Simulation summary

An O atom (neighbours In at 2.07 Å (which has 5 O), In at 2.12 Å (5 O), In at 2.17 Å (6 O), In at 2.29 Å (5 O); 2.72 Å from the defect) at interstitial H (charge -1; as H on metal; nearest metals In at 1.7 Å, In at 3.1 Å, In at 3.1 Å, In at 3.2 Å and In at 3.5 Å) in In₂O₃ in the amorphous state was studied in r2SCAN meta-GGA (remark: not checked against measurements; a learned potential made the glass; usually not the lowest form at this charge; includes a lasting rearrangement of the glass; without the cell's charged background, about 0.2 eV higher per unit of positive charge; with the core hole its sign may differ), where its O 1s XPS binding energy shift (initial-state approximation) referenced to the mean of all O sites in the defect-free film equals -0.34 eV and its O 1s BE shift (initial state only, same atom, defective minus pristine) equals -0.42 eV. An O atom (bonded to 4 Ga; 3.66 Å from the defect) at interstitial H (charge -1; as a hydroxyl; nearest metals Ga at 2.2 Å, Ga at 2.4 Å, In at 2.7 Å, In at 3.0 Å and Ga at 3.2 Å) in indium gallium oxide (amorphous, 1 In per 5 Ga) was studied in r2SCAN meta-GGA (remark: not checked against measurements; a learned potential made the glass; metals trap two of the electrons, and in HSE06 such forms are almost never as stable as charge +1; includes a lasting rearrangement of the glass; without the cell's charged background, about 0.2 eV higher per unit of positive charge; with the core hole its sign may differ), where its O 1s XPS binding energy shift (initial-state approximation) referenced to the mean of all O sites in the defect-free film equals 0.06 eV and its O 1s BE shift (initial state only, same atom, defective minus pristine) equals -0.02 eV. An O atom (bonded to 2 Ga and 1 Zn; 2.58 Å from the defect) at an O vacancy with one H 2.8 Å away (charge -1; as H on metal; the missing O was bonded to 3 Ga; the metals nearest to the vacant site are Ga at 1.5 Å, Ga at 1.6 Å, Ga at 2.3 Å, Ga at 2.9 Å and Ga at 3.1 Å) in gallium zinc oxide (amorphous, 5 Ga per 1 Zn) was studied in r2SCAN meta-GGA (remark: not checked against measurements; a learned potential made the glass; metals trap two of the electrons; without the cell's charged background, about 0.2 eV higher per unit of positive charge; with the core hole its sign may differ), where its O 1s XPS binding energy shift (initial-state approximation) referenced to the mean of all O sites in the defect-free film equals -0.30 eV and its O 1s BE shift (initial state only, same atom, defective minus pristine) equals -0.06 eV. Within r2SCAN meta-GGA, an O atom (bonded to 3 Ga; to 1 In and 2 Ga without the defect; 2.36 Å from the defect) at an O vacancy (charge +2; the missing O was bonded to 1 In and 2 Ga; nearest metals Ga at 2.1 Å, Ga at 2.4 Å, Ga at 2.8 Å, In at 3.2 Å and Ga at 3.4 Å) in indium gallium oxide (amorphous, 1 In per 2 Ga) (remark: not checked against measurements; a learned potential made the glass; includes a lasting rearrangement of the glass; without the cell's charged background, about 0.2 eV higher per unit of positive charge; with the core hole its sign may differ) is found to have an O 1s XPS binding energy shift (initial-state approximation) referenced to the mean of all O sites in the defect-free film of 0.35 eV and an O 1s BE shift (initial state only, same atom, defective minus pristine) of 0.12 eV. Within r2SCAN meta-GGA, an O atom (neighbours Zn at 1.92 Å (which has 3 O), In at 1.99 Å (5 O), In at 2.15 Å (6 O); 2.84 Å from the defect) at interstitial H (charge -1; as H on metal; nearest metals Zn at 1.7 Å, Zn at 1.7 Å, Ga at 2.6 Å, Ga at 3.1 Å and In at 3.3 Å) in a-InGaZnO (In:Ga:Zn = 1:4:1) (remark: not checked against measurements; a learned potential made the glass; usually not the lowest form at this charge; without the cell's charged background, about 0.2 eV higher per unit of positive charge; with the core hole its sign may differ) is found to have an O 1s XPS binding energy shift (initial-state approximation) referenced to the mean of all O sites in the defect-free film of -0.75 eV and an O 1s BE shift (initial state only, same atom, defective minus pristine) of -0.39 eV. An O atom (bonded to 3 Ga; 3.24 Å from the defect) at an O vacancy holding two H (charge 0; as two H on metals; the missing O was bonded to 3 Ga; nearest metals Ga at 1.7 Å, Ga at 2.1 Å, Ga at 2.9 Å, Ga at 3.2 Å and Ga at 3.5 Å) in Ga₂O₃ in the amorphous state was studied in r2SCAN meta-GGA (remark: not checked against measurements; a learned potential made the glass; with the core hole its sign may differ), where its O 1s XPS binding energy shift (initial-state approximation) referenced to the mean of all O sites in the defect-free film equals 0.42 eV and its O 1s BE shift (initial state only, same atom, defective minus pristine) equals 0.15 eV. An O atom (bonded to 1 In and 2 Ga; 2.74 Å from the defect) at an O vacancy holding one H (charge -1; as H on metal; the missing O was bonded to 2 In and 2 Ga; nearest metals Ga at 2.3 Å, In at 2.3 Å, Ga at 2.5 Å, In at 2.7 Å and Ga at 2.8 Å) in indium gallium oxide (amorphous, 1 In per 1 Ga) was studied in r2SCAN meta-GGA (remark: not checked against measurements; a learned potential made the glass; it may ionize in a larger cell; metals trap two of the electrons, and in HSE06 such forms are almost never as stable as charge +1; without the cell's charged background, about 0.2 eV higher per unit of positive charge; with the core hole its sign may differ), where its O 1s XPS binding energy shift (initial-state approximation) referenced to the mean of all O sites in the defect-free film equals -0.20 eV and its O 1s BE shift (initial state only, same atom, defective minus pristine) equals -0.17 eV. Within r2SCAN meta-GGA, an O atom (bonded to 3 Ga and 1 Zn; to 2 Ga and 1 Zn without the defect; 3.86 Å from the defect) at interstitial H (charge +1; as a hydroxyl; nearest metals Ga at 2.4 Å, Ga at 2.4 Å, Zn at 2.5 Å, Zn at 2.6 Å and Zn at 2.9 Å) in gallium zinc oxide (amorphous, 1 Ga per 1 Zn) (remark: not checked against measurements; a learned potential made the glass; without the cell's charged background, about 0.2 eV higher per unit of positive charge; with the core hole its sign may differ) is found to have an O 1s XPS binding energy shift (initial-state approximation) referenced to the mean of all O sites in the defect-free film of 1.21 eV and an O 1s BE shift (initial state only, same atom, defective minus pristine) of 0.70 eV.